Task: estimate the LAK on r2SCAN geometries result for an O atom (bonded to 3 In; to 4 In without the defect; 1.66 Å from the defect) at an O vacancy (charge +2; the missing O was bonded to 3 In; nearest metals In at 2.3 Å, In at 2.4 Å, In at 3.3 Å, In at 3.4 Å and In at 4.0 Å) in amorphous In2O3 (remark: such values missed their lab check; a learned potential made the glass; includes a lasting rearrangement of the glass).
Answer: quadrupole coupling C_Q of ¹⁷O 4.43 MHz

Q: What does r2SCAN ΔSCF on r2SCAN+rVV10 geometries give for a surface N atom (bonded to 3 Ga, and to Si of the adsorbate; level with the adsorbate-free surface's top heavy atom; one of 2 alike) beside reacted trisilylamine (split into H7NSi3 (on N) and 2 × H (on Ga)) on clean GaN(10-10) surface (adsorption density 1.01 nm⁻²) (remark: its lab check passed, but had no case like this; other products may be lower)?
A: The core-level N 1s binding energy (from the vacuum level of the adsorbate-free surface, calibrated to one measured line) is 402.46 eV, the core-level N 1s binding-energy shift (relative to the substrate's own line) is 0.67 eV, the initial-state part of the N 1s shift (relative to the substrate's own line) is 0.29 eV and the final-state (screening) part of the N 1s shift (relative to the substrate's own line) is 0.38 eV.

Task: estimate the PBEsol ΔSCF on HSE06 geometries result for an Al atom (bonded to 3 O at 1.73 to 1.84 Å and 1 Al at 2.46 Å; 1.6 Å from the defect's centre; 7.2 Å into the amorphous Al2O3 from the other interface) at an O vacancy (charge 0; 6.7 Å into the amorphous Al2O3 from the interface) in a stack of Al2O3 on (001) silicon (remark: atoms' shifts narrowly missed their lab check; one small model of the interface; includes a wider rearrangement of the stack; the frozen core made Al's shifts 12% off in test molecules).
Answer: core-level Al 2p binding-energy shift (relative to the same atom without the defect) -1.23 eV, initial-state part of the Al 2p shift (relative to the same atom without the defect) -0.68 eV and final-state (screening) part of the Al 2p shift (relative to the same atom without the defect) -0.55 eV

Task: estimate the collision-limit rate theory on PBE0-D3(BJ)//ωB97X-D3(BJ) result for the protonolysis reaction GaF3 + (CH3)3CNH2 → Ga((CH3)3CNH)F2 + HF in the gas phase (remark: the same calculation in ωB97M-V missed its lab check on rates; no saddle was found, and the real rate may be far lower; the pair may be trapped as a complex).
Answer: log10 of an upper bound on the rate constant in cm³ molecule⁻¹ s⁻¹ (100 °C, high-pressure limit) -12.1, log10 of an upper bound on the rate constant in cm³ molecule⁻¹ s⁻¹ (200 °C, high-pressure limit) -11.6, log10 of an upper bound on the rate constant in cm³ molecule⁻¹ s⁻¹ (300 °C, high-pressure limit) -11.3 and log10 of an upper bound on the rate constant in cm³ molecule⁻¹ s⁻¹ (400 °C, high-pressure limit) -11.1

Q: What does LAK on r2SCAN geometries give for an O atom (bonded to 1 In and 3 Zn at 1.99 to 2.24 Å) in amorphous In-Zn oxide (In:Zn = 1:2) (defect-free, quenched sample 6) (remark: such values missed their lab check; a learned potential made the glass)?
A: The quadrupole coupling C_Q of ¹⁷O is 2.17 MHz.

Q: What does LAK on r2SCAN geometries give for a Ga atom (bonded to 4 O at 1.84 to 1.89 Å) (the 3rd highest in coupling of 3 such) in amorphous indium-gallium oxide (1:5 In:Ga) (undefected host, quenched structure no. 3) (remark: such values missed their lab check; a learned potential made the glass; the sign means little, as η is near 1)?
A: The quadrupole coupling C_Q of ⁷¹Ga is -16.0 MHz.

Q: What does r2SCAN give for Cl on O's site in amorphous Ga-Zn oxide (Ga:Zn = 1:1) (at an O site originally bonded to Ga at 1.84 Å, Ga at 1.86 Å, Zn at 1.94 Å) (remark: a learned potential made the glass; not checked against measurements; one site in one model; one of its charges may have a lower form; includes a lasting rearrangement of the glass)?
A: The transition level below conduction band (+1/-1) is -0.54 eV.

Q: What does rev-vdW-DF2 give for the band of the bend of OH bonded to three Al (the higher in wavenumber of 2 such; one mode per cell) at the reacting site before the step O-H* + HfCl4 → O-HfCl3* + HCl on amorphous Al2O3 with 7.2 OH per nm² (1.1 nm² cell) (remark: not checked against measurements; one small patch, and a learned potential made the glass; other bonds also changed, which the equation doesn't show)?
A: The infrared intensity (per cell, field normal to the surface) is 0.0 km/mol.